First-principles data

[DFT (r2SCAN)] hexagonal Zr6RhTe2 (zirconium rhodium telluride) (P-62m, No. 189): L* (CIELAB colour) = 79, CIELAB a* = 0.00, CIELAB b* (+ yellow, − blue) = 4, chroma C* = 4
[DFT (r2SCAN)] tetragonal LaOsGe3 (lanthanum osmium germanide) (I4mm, No. 107): L* (CIELAB colour) = 78, CIELAB a* = 1, CIELAB b* (+ yellow, − blue) = 4, chroma C* = 4